Calculated properties

r2SCAN run on Zn at the coincidence interface of Rh(111) with TiN(001), most stable site, one solute atom per 1.00 nm², matched at 16:11 surface cells, rotated by 4.3°, TiN strained by 2.4% and -0.8% (remark: an idealized interface, with no sites tried inside the TiN) finished: shortest Zn-Rh distance from the solute = 2.62 angstrom, Bader charge of the Zn solute = 0.52 e, atomic volume of the Zn solute (Voronoi) = 13.6 Å3